Calculated properties

wurtzite BeO (space group P63mc), B migration by the interstitial mechanism, path: the lowest for long-range travel, charge +3
functional: HSE06
remark: depends on the cell's size; not checked against measurements
migration energy barrier: 1.84 eV
activation volume for migration (positive when the barrier increases with pressure): 7.4 Å3
∂E_m/∂ε_biax in the (001) plane, tensile strain positive: -167 meV/%
lower limit over orientations of the slope of hopping barrier versus tensile strain, uniaxial loading along [100]: -100 meV/%
largest (most positive) strain coefficient of the migration energy among orientations, under uniaxial tension along [100]: -39 meV/%

diffusion of the pair of substitutional O and a vacancy on N sites along the Σ5 (210)[001] symmetric tilt grain boundary in rock-salt TiN
functional: RPBE
remark: not checked against measurements
barrier height for diffusive migration along [001]: 2.33 eV
barrier height for diffusive migration along [1-20]: 2.88 eV
minimum migration barrier over directions, relative to the bulk value: -0.68 eV
migration barrier in the easiest direction minus the bulk's, plus the segregation energy: -0.98 eV

RhAl (space group Pm-3m), Si migration by the vacancy mechanism, on Al's site, paired with a vacancy of Al
functional: optB86b-vdW on r2SCAN geometries
remark: not checked against measurements; activation energies built on it missed their lab check
3D migration barrier: 2.08 eV
highest transition-state energy among the impurity hops, referenced to the ground-state impurity–vacancy complex: 1.59 eV

Ta (space group Im-3m), Os migration by the vacancy mechanism, on Ta's site, paired with a vacancy of Ta
functional: r2SCAN
remark: not checked against measurements
3D migration barrier: 2.32 eV
highest transition-state energy among the impurity hops, referenced to the ground-state impurity–vacancy complex: 2.32 eV
solute–vacancy binding enthalpy at 0 K (positive when the pair is bound): 0.29 eV

zinc-blende AlAs, interstitial He diffusion, path: the lowest for long-range travel, charge 0
functional: HSE06
remark: not checked against measurements
migration energy barrier: 0.71 eV
activation volume for migration (positive when the barrier increases with pressure): 2.8 Å3
∂E_m/∂ε_biax in the (001) plane, tensile strain positive: -14 meV/%
lower limit over orientations of the slope of hopping barrier versus tensile strain, uniaxial loading along [110]: -24 meV/%
largest (most positive) strain coefficient of the migration energy among orientations, under uniaxial tension along [110]: 10 meV/%

ZrSi₂ (space group Cmcm), vacancy-mediated migration of Os, on Zr's site, paired with a vacancy of Zr, axes c < a < b
functional: optB86b-vdW on r2SCAN geometries
remark: not checked against measurements; an upper bound; activation energies built on it missed their lab check
migration energy in the (010) plane: 3.42 eV
highest transition-state energy among the impurity hops, referenced to the ground-state impurity–vacancy complex: 2.12 eV

migration of N interstitials along the (131) twin boundary in TiSi₂ with the C54 structure, with a the shortest axis and c the longest
functional: PBEsol
remark: not checked against measurements
barrier height for diffusive migration along [10-1]: 1.67 eV
migration energy barrier for the in-plane direction perpendicular to [10-1]: 1.82 eV
minimum migration barrier over directions, relative to the bulk value: 0.86 eV
migration barrier in the easiest direction minus the bulk's, plus the segregation energy: -0.24 eV

Si atom adsorbed on the Si-terminated C40-VSi₂(10-10) surface, top atoms shifted to the lowest form found in the cut's own cell
functional: PBEsol
remark: the same calculation in r2SCAN missed its lab check on pure metals' adatoms; its lowest form is Si vacancy plus 2 × Si adatom; this form of the face wouldn't be stable in equilibrium
E_m∥, migration barrier in the [010] direction: 0.87 eV
migration barrier along [010] relative to the lowest metastable state on the path: 0.71 eV
E_TS − E(unreconstructed defect) for migration along [010]: 0.66 eV